DFT results

SrMg5Al2 (010) (No. 71) was studied in r2SCAN, where its surface energy per unit area equals 0.73 J m-2.
NiIr3Ge4 (001) (No. 6) (no spin) was studied in r2SCAN, where its surface energy per unit area equals 1.69 J m-2.
Lu2MnS4 thiospinel (111) was studied in r2SCAN, where its surface energy per unit area equals 0.86 J m-2.
Y2FeCrO6 (010) (No. 14) was studied in r2SCAN, where its surface energy per unit area equals 1.61 J m-2.
Zr3ZnGa3 (113) (No. 12) was studied in r2SCAN, where its surface energy per unit area equals 1.69 J m-2.
Within r2SCAN+rVV10, Ag3BiSe4 (110) (No. 121) is found to have a surface energy per unit area of 0.36 J m-2.
Within r2SCAN, the (120) surface of AgCu2PS4 (Pmn21) is found to have a surface energy per unit area of 0.22 J m-2.
Ra19In9N9 (100) (No. 12) was studied in r2SCAN+rVV10, where its surface energy per unit area equals 0.49 J m-2.
Within r2SCAN, La3IrCd3 (211) (No. 227) is found to have a surface energy per unit area of 0.89 J m-2.
Within r2SCAN, the (041) surface of CaHgCd2 (Cmcm) is found to have a surface energy per unit area of 0.63 J m-2.
La8RuV7O32 (100) (No. 1) was studied in r2SCAN (remark: may be polar), where its surface energy per unit area equals 0.59 J m-2.
Within r2SCAN+rVV10, the (0001) surface of Lu5NiPb3 (P63/mcm) (no spin) is found to have a surface energy per unit area of 1.27 J m-2.